[r2SCAN+D3(BJ)-ATM] FeB-type TiSi (Pnma), Mg substituting for Si, 6.25% Mg: density of states within about 0.4 eV of the Fermi energy = 0.438 states/eV per atom
[PBEsol] C2NO3Ti6 (C2/m), neutral point defect V_C, 36-atom simulation cell: density of states within about 0.4 eV of the Fermi energy = 0.471 states/eV per atom
[r2SCAN] CaFeNiSi2 (I-4m2), point defect Zn_Fe, 1 in every 5 substituted: density of states within about 0.4 eV of the Fermi energy = 0.522 states/eV per atom
[PBEsol] CuInPd4 (C2/m), point defect Li_Pd (next to 2 Cu, 3 In and 7 Pd), 1 in every 24 substituted: density of states within about 0.4 eV of the Fermi energy = 0.511 states/eV per atom